C10H10Br4Cl2CuN2 (C2/c); r2SCAN+rVV10 shifted to the HSE06 gap; photon energy at which the direct absorption coefficient reaches 10 μm⁻¹ 2.32 eV
NiMn2O8 (P-3); r2SCAN+U+rVV10 shifted to the HSE06 gap; photon energy at which the direct absorption coefficient reaches 10 μm⁻¹ 2.74 eV
Rb2Mn2C12O12·2H2O (P21/c); r2SCAN+rVV10 shifted to the HSE06 gap; photon energy at which the direct absorption coefficient reaches 10 μm⁻¹ 3.46 eV
Bi2V3(PO4)6 (P1); r2SCAN+U shifted to the HSE06 gap; photon energy at which the direct absorption coefficient reaches 10 μm⁻¹ 3.74 eV